Calculated properties

r2SCAN+rVV10 gives a surface Ta atom (bonded to 10 Ta, and to Cl and W of the adsorbate; 0.2 Å above the adsorbate-free surface's top heavy atom) beside reacted WCl5 (split into ClW (on Ta) and 4 × Cl (on Ta)) on bare (110)-oriented tantalum surface (coverage 0.81 per nm²) (remark: other products may be lower) a d_min(Ta–Ta) of 2.89 angstrom, a longest Ta-Ta bond distance of 3.42 angstrom, a r(Ta_surf–Cl_ads) of 2.66 angstrom and a r(Ta_surf–W_ads) of 2.70 angstrom.